Simulation summary

Crystal & Space group & System & Method & Remark & Result \\
\hline
NbAl3 & I4/mmm & Cd on Al's site, the lowest of the inequivalent sites, rich limits set by the pure elements or spontaneous vacancies, ignoring other compounds & optB86b-vdW on r2SCAN geometries & not checked against measurements & Cd impurity formation energy in the Nb-rich limit, referenced to bulk Cd 0.55 eV; Cd impurity formation energy in the Al-rich limit, referenced to bulk Cd 1.11 eV \\
an extra Co atom in amorphous GeS2 & - & charge -1, Fermi level at mid-gap, mean over cells' lowest sites & PBEsol on r2SCAN geometries & not checked against measurements; a learned potential made the glass; the guest binds to a flaw of the glass in some cells & solution energy with respect to elemental bulk Co 0.35 eV; solution energy with a gas-phase Co atom as reference -5.47 eV \\